Calculated properties

Compound & System & Theory & Remark & Result \\
\hline
Ni(acac)2-based thermal ALD of nickel on nickel (111) with H2O2 as the reactant gas & doses: 10 Pa for 2 s then 100 Pa for 10 s, with 5 s purges, acac: acetylacetonate & a mean-field microkinetic model on rev-vdW-DF2 (worse than guessing on published processes) & this model missed its lab check; may miss an oxide, with no Hubbard U; the model has no sink for the precursor's carbon, so any that stays limits growth; no growth of Ni, with solid C favoured; that may be false, as this functional puts deposition too far uphill & net Ni growth per cycle (100 °C) 0.0056 atoms/nm² \\
thermal ALD of NiSi on Ni/Si-terminated NiSi(010) (axes b < a < c) from Ni(EtCp)2, then SiH4, then H2 & doses: 10 Pa for 2 s then 100 Pa for 10 s then 100 Pa for 10 s, with 5 s purges & a mean-field microkinetic model on optB88-vdW//rev-vdW-DF2 (worse than guessing on published processes) & this model missed its lab check; growth from the precursor alone may be false; the model has no sink for the precursor's carbon, so any that stays limits growth; no growth of NiSi, with solid SiC favoured; that may be false, as this functional puts deposition too far uphill; a gap in growth may be false, as a full layer can jam in the model & net Ni growth per cycle (300 °C) 0.072 atoms/nm²; net Si growth per cycle (300 °C) 0.14 atoms/nm² \\